DFT results

With vdW-DF, we obtain for Cd2Hg2Zn4SeS7 (Pm) (remark: doubtful: it includes the strain energy of another functional's geometry) a mixing energy relative to CdHgZn2S4 and CdHgZn2Se4 in the R3m structure of 0.153 meV atom⁻¹. Calculations on Cd2Hg2S3Se5Zn4 (Pm) with ωB97X (remark: doubtful: it includes the strain energy of another functional's geometry) yield a mixing energy relative to CdHgZn2S4 and CdHgZn2Se4 in the R3m structure of 10.71 meV atom⁻¹.